r²SCAN + spin-orbit coupling gives electrons in the conduction band of Yb4Mg4Fe3H22 (P-43m) (remark: The undoped crystal's own electrons and holes change the coefficient by 10 μV/K or more up to 10²¹ per cm³ at 300 K, up to 10²¹ at 600 K and up to 10²¹ at 900 K, and the second set's often at heavier doping and lower temperature too. Those values hang on the gap, and on giving electrons and holes the same relaxation time. r2SCAN can close a real gap. HSE06 gives these bands a gap of 1.35 eV) a thermoelectric power (TEP) at 300 K with doping of 1e+18 per cubic centimetre of -102 μV K⁻¹, a thermoelectric power (TEP) at 300 K with doping of 1e+19 per cubic centimetre of -102 μV K⁻¹, a thermoelectric power (TEP) at 300 K with doping of 1e+20 per cubic centimetre of -100 μV K⁻¹ and a thermoelectric power (TEP) at 300 K with doping of 1e+21 per cubic centimetre of -79 μV K⁻¹.
HSE06 + spin-orbit coupling gives electrons in the conduction band of Sr3SeO6 (P2_1/c) a thermoelectric power (TEP) at 300 K with doping of 1e+18 per cubic centimetre of -506 μV K⁻¹, a thermoelectric power (TEP) at 300 K with doping of 1e+19 per cubic centimetre of -310 μV K⁻¹, a thermoelectric power (TEP) at 300 K with doping of 1e+20 per cubic centimetre of -143 μV K⁻¹ and a thermoelectric power (TEP) at 300 K with doping of 1e+21 per cubic centimetre of -55 μV K⁻¹.
HSE06 + spin-orbit coupling predicts that hole transport in Li2SnS3 (C2/c) has a thermoelectric power (TEP) at 300 K with doping of 1e+18 per cubic centimetre of 663 μV K⁻¹, a thermoelectric power (TEP) at 300 K with doping of 1e+19 per cubic centimetre of 465 μV K⁻¹, a thermoelectric power (TEP) at 300 K with doping of 1e+20 per cubic centimetre of 271 μV K⁻¹ and a thermoelectric power (TEP) at 300 K with doping of 1e+21 per cubic centimetre of 103 μV K⁻¹.
r²SCAN + spin-orbit coupling predicts that electrons in the conduction band of potassium fluoroselenite (KSeO2F) (P2_1/m) has a thermoelectric power (TEP) at 300 K with doping of 1e+18 per cubic centimetre of -655 μV K⁻¹, a thermoelectric power (TEP) at 300 K with doping of 1e+19 per cubic centimetre of -456 μV K⁻¹, a thermoelectric power (TEP) at 300 K with doping of 1e+20 per cubic centimetre of -261 μV K⁻¹ and a thermoelectric power (TEP) at 300 K with doping of 1e+21 per cubic centimetre of -100 μV K⁻¹.
r²SCAN + spin-orbit coupling gives hole transport in ammonium beryllium phosphate (NH4BePO4) (Pna2_1) a thermoelectric power (TEP) at 300 K with doping of 1e+18 per cubic centimetre of 686 μV K⁻¹, a thermoelectric power (TEP) at 300 K with doping of 1e+19 per cubic centimetre of 488 μV K⁻¹, a thermoelectric power (TEP) at 300 K with doping of 1e+20 per cubic centimetre of 293 μV K⁻¹ and a thermoelectric power (TEP) at 300 K with doping of 1e+21 per cubic centimetre of 121 μV K⁻¹.
HSE06 + spin-orbit coupling predicts that electrons in Ba2GeSe2S2 (P21/m) has a thermoelectric power (TEP) at 300 K with doping of 1e+18 per cubic centimetre of -442 μV K⁻¹, a thermoelectric power (TEP) at 300 K with doping of 1e+19 per cubic centimetre of -252 μV K⁻¹, a thermoelectric power (TEP) at 300 K with doping of 1e+20 per cubic centimetre of -106 μV K⁻¹ and a thermoelectric power (TEP) at 300 K with doping of 1e+21 per cubic centimetre of -36 μV K⁻¹.
r²SCAN + spin-orbit coupling predicts that hole transport in Ca3P3N7 (P2/c) has a thermoelectric power (TEP) at 300 K with doping of 1e+18 per cubic centimetre of 652 μV K⁻¹, a thermoelectric power (TEP) at 300 K with doping of 1e+19 per cubic centimetre of 454 μV K⁻¹, a thermoelectric power (TEP) at 300 K with doping of 1e+20 per cubic centimetre of 260 μV K⁻¹ and a thermoelectric power (TEP) at 300 K with doping of 1e+21 per cubic centimetre of 83 μV K⁻¹.
HSE06 + spin-orbit coupling gives hole transport in MgAl2Se4 (I-4) a thermoelectric power (TEP) at 300 K with doping of 1e+18 per cubic centimetre of 635 μV K⁻¹, a thermoelectric power (TEP) at 300 K with doping of 1e+19 per cubic centimetre of 438 μV K⁻¹, a thermoelectric power (TEP) at 300 K with doping of 1e+20 per cubic centimetre of 250 μV K⁻¹ and a thermoelectric power (TEP) at 300 K with doping of 1e+21 per cubic centimetre of 106 μV K⁻¹.
HSE06 + spin-orbit coupling gives hole transport in yttrium tetraboride (YB4) (P4/mbm) a thermoelectric power (TEP) at 300 K with doping of 1e+18 per cubic centimetre of 2 μV K⁻¹, a thermoelectric power (TEP) at 300 K with doping of 1e+19 per cubic centimetre of 2 μV K⁻¹, a thermoelectric power (TEP) at 300 K with doping of 1e+20 per cubic centimetre of 2 μV K⁻¹ and a thermoelectric power (TEP) at 300 K with doping of 1e+21 per cubic centimetre of 2 μV K⁻¹.
HSE06 + spin-orbit coupling predicts that electrons in AgGe2BO6 (C2/c) has a thermoelectric power (TEP) at 300 K with doping of 1e+18 per cubic centimetre of -377 μV K⁻¹, a thermoelectric power (TEP) at 300 K with doping of 1e+19 per cubic centimetre of -189 μV K⁻¹ and a thermoelectric power (TEP) at 300 K with doping of 1e+20 per cubic centimetre of -57 μV K⁻¹.
HSE06 + spin-orbit coupling gives electrons in the conduction band of La2AgP2O (C2/m) a thermoelectric power (TEP) at 300 K with doping of 1e+18 per cubic centimetre of -459 μV K⁻¹, a thermoelectric power (TEP) at 300 K with doping of 1e+19 per cubic centimetre of -265 μV K⁻¹, a thermoelectric power (TEP) at 300 K with doping of 1e+20 per cubic centimetre of -102 μV K⁻¹ and a thermoelectric power (TEP) at 300 K with doping of 1e+21 per cubic centimetre of -21 μV K⁻¹.
r²SCAN + spin-orbit coupling predicts that hole transport in La2YSbO7 (Imma) has a thermoelectric power (TEP) at 300 K with doping of 1e+18 per cubic centimetre of 561 μV K⁻¹, a thermoelectric power (TEP) at 300 K with doping of 1e+19 per cubic centimetre of 364 μV K⁻¹, a thermoelectric power (TEP) at 300 K with doping of 1e+20 per cubic centimetre of 180 μV K⁻¹ and a thermoelectric power (TEP) at 300 K with doping of 1e+21 per cubic centimetre of 54 μV K⁻¹.
r²SCAN + spin-orbit coupling predicts that holes in Be2(BO3)(OH) (Pbca) has a thermoelectric power (TEP) at 300 K with doping of 1e+18 per cubic centimetre of 644 μV K⁻¹, a thermoelectric power (TEP) at 300 K with doping of 1e+19 per cubic centimetre of 446 μV K⁻¹, a thermoelectric power (TEP) at 300 K with doping of 1e+20 per cubic centimetre of 252 μV K⁻¹ and a thermoelectric power (TEP) at 300 K with doping of 1e+21 per cubic centimetre of 77 μV K⁻¹.
HSE06 + spin-orbit coupling gives hole transport in BaRh2Si9 (C2/c) a thermoelectric power (TEP) at 300 K with doping of 1e+18 per cubic centimetre of 495 μV K⁻¹, a thermoelectric power (TEP) at 300 K with doping of 1e+19 per cubic centimetre of 307 μV K⁻¹, a thermoelectric power (TEP) at 300 K with doping of 1e+20 per cubic centimetre of 159 μV K⁻¹ and a thermoelectric power (TEP) at 300 K with doping of 1e+21 per cubic centimetre of 51 μV K⁻¹.
HSE06 + spin-orbit coupling gives hole transport in tin(II) monofluorophosphate (SnPO3F) (P2_1/c) a thermoelectric power (TEP) at 300 K with doping of 1e+18 per cubic centimetre of 571 μV K⁻¹, a thermoelectric power (TEP) at 300 K with doping of 1e+19 per cubic centimetre of 375 μV K⁻¹, a thermoelectric power (TEP) at 300 K with doping of 1e+20 per cubic centimetre of 192 μV K⁻¹ and a thermoelectric power (TEP) at 300 K with doping of 1e+21 per cubic centimetre of 68 μV K⁻¹.
HSE06 + spin-orbit coupling gives electrons in the conduction band of portlandite slaked lime a thermoelectric power (TEP) at 300 K with doping of 1e+18 per cubic centimetre of -402 μV K⁻¹, a thermoelectric power (TEP) at 300 K with doping of 1e+19 per cubic centimetre of -212 μV K⁻¹ and a thermoelectric power (TEP) at 300 K with doping of 1e+20 per cubic centimetre of -68 μV K⁻¹.